First-principles data

ωB97M-V/SMD//B3LYP-D4 gives the aqueous cleavage of the Si-O bond of Si(CH=CH2)(OH)2-OSiH3 (a cluster model of a low-k film or a silane's monolayer) by F⁻ (3 further explicit waters, etchant at 1 mol/L, associative path) (remark: this method missed its lab check; the change with temperature is unreliable) a Δ‡G at 80 °C (greatest increase from the reactants or any preceding local minimum) of 72.0 kJ/mol and a log10(k$_{Eyring}$/s⁻¹) per bond at 80 °C with 1 mol/L etchant of 2.2.
r²SCAN+rVV10 predicts that H2O adsorbed on a full inhibitor layer of pyridine (bound by pyridine → C5H4N* + ½ H2; 4.7 per nm²) on bare W(110) (1.48 nm² cell) has a dipole moment change per cell upon adsorption (positive end outward = positive) of 0.08 e Å, a ΔΦ$_{ads}$ of -0.10 eV and a ZPE correction to the adsorption energy of 0.09 eV.
RPBE on rescaled PBEsol geometries gives a (4 3 3) slab of molybdenum (Mo) [Im$\bar{3}$m, no. 229] (unreconstructed, vicinal to (211)) (remark: not checked against measurements) a specific surface energy of 2.84 J m-2. When Mo (Im-3m) is measured, the mean surface energy is 1.96 J/m² (solid-vapor, at the melting point).
rev-vdW-DF2 predicts that the CH$_{3}$C(CH$_{3}$)N + O → CH$_{3}$C(CH$_{2}$)N + OH reaction with all species adsorbed on Co(0001) has a C-H bond length in the transition state (breaking bond) of 1.50 Å, a d(H–O) at the transition state for the incipient bond of 1.16 Å, a magnitude of the TS imaginary frequency with the slab atoms held fixed of 1177 cm^-1, a q$_{ads}$(TS), net Bader charge of -1.33 e and a ZPE(TS) − ZPE(reactant state) of -0.14 eV.
harmonic transition-state theory on RPBE//rev-vdW-DF2 gives the reaction TiCl4* + Al* → TiCl3* + AlCl* on Al-terminated γ-TiAl(110) (remark: the saddle is only one stage's, and another may be higher; DFT didn't follow the whole path) a log10 k$_{fwd}$ (s⁻¹ per site, unit coverages) at 200 °C of 9.4, a log10 k$_{fwd}$ (s⁻¹ per site, unit coverages) at 300 °C of 9.9 and a log10 k$_{fwd}$ (s⁻¹ per site, unit coverages) at 400 °C of 10.3.
DFT-r2SCAN gives the CsCl-type RuAl Σ5(210)[001] STGB decorated with H interstitials (0.84 solute atoms per nm²) a shortest hydrogen-ruthenium distance of 1.88 Å and an additional expansion perpendicular to the boundary plane vs. the clean boundary of 0.01 Å.
r²SCAN on r²SCAN+rVV10 geometries predicts that an unsupported 6-cation-layer HfO$_{2}$ (010) slab cleaved from the monoclinic P21/c phase (at +1.5% biaxial strain, bare) (remark: not checked against measurements) has a specific surface energy (mean of both faces, relative to the equally strained crystal) of 1.64 J m-2, a total energy referenced to the zero-strain bulk monoclinic phase (space group P21/c) of 468.5 meV per cation, an energy of the bulk counterpart under the same strain above the strain-free bulk P21/c phase of 5.2 meV per cation and an absolute electrostatic potential energy difference between the vacuum regions on either side of the slab of 0.00 eV.
HSE06 on r²SCAN geometries gives an O atom (bonded to 1 In, 1 Ga and 1 Zn; 2.96 Å from the defect) at an O vacancy (charge 0; the missing O was bonded to 3 Ga; nearest metals Ga at 1.4 Å, Ga at 1.7 Å, Ga at 1.9 Å, Zn at 3.5 Å and Zn at 3.5 Å) in amorphous oxide with a metal composition of In:Ga:Zn = 1:3:2 (remark: such values missed their lab check; a learned potential made the glass) a ¹⁷O quadrupolar coupling constant C_Q of 4.83 MHz.
r²SCAN+rVV10 predicts that the etch step (*O)3SiF + HBr(g) → (*O)2SiBrF + *OH (HBr breaking the Si-O back bond) on OH-terminated amorphous SiO$_{2}$ (4.1 OH nm⁻²) (at the Si that starts bonded to F at 1.56, O at 1.61, O at 1.62 and O at 1.63 Å, whose 1.63 Å bond breaks, 1.45 nm² cell) (remark: one patch of a glass that a learned potential made; one site of one small amorphous model; the surface is metastable, as it has a lower form) has a final-state length of the newly formed Si–Br bond of 2.19 Å and a final-state length of the newly formed O–H bond of 0.97 Å.
RPBE ΔSCF on r²SCAN+rVV10 geometries predicts that a surface Ru atom (bonded to O and 9 Ru, and to Cl of the adsorbate; 1.1 Å below the adsorbate-free surface's top heavy atom; one of 2 alike) beside intact adsorbed HfCl4 on Ru(0001), with a quarter layer of O in hcp hollows (2×2) (coverage 0.99 per nm²) (remark: its lab check passed, but had no case like this) has a Ru 3d5/2 core-level binding energy (CLBE, Fermi-level reference, aligned to one measured peak) of 280.04 eV and a Ru 3d5/2 binding energy shift relative to the substrate peak of 0.05 eV.
LAK on r²SCAN geometries predicts that an In atom (bonded to 5 O; 3.65 Å from the defect) at an O vacancy (charge +2; the missing O was bonded to 2 In and 1 Ga; nearest metals In at 2.2 Å, In at 2.2 Å, Ga at 2.3 Å, Ga at 3.5 Å and Ga at 3.5 Å) in amorphous oxide of In and Ga in the atomic ratio 1:1 (remark: such values missed their lab check, which had only other elements; a learned potential made the glass) has a quadrupole coupling constant C_Q of ¹¹⁵In of -216 MHz.
r²SCAN+rVV10 gives the etch step (*Si)2(*SiH)SiF + HF(g) → (*Si)2SiF2 + *SiH2 (HF breaking the Si-Si dimer bond; doped with As; As in place of a subsurface Si, two bonds from the site) on hydrogen-passivated Si(100)-2×1 surface with one hydrogen atom on each dimer atom (1.18 nm² cell) (remark: a state is metallic, and so sensitive to the k-mesh) a zero-point energy term ΔZPE in the reaction barrier from the adsorbed state of -0.10 eV, a zero-point vibrational energy (ZPVE) contribution to the transition state energy relative to isolated reactants of -0.03 eV and a ZPE correction to the reactant adsorption energy of 0.07 eV.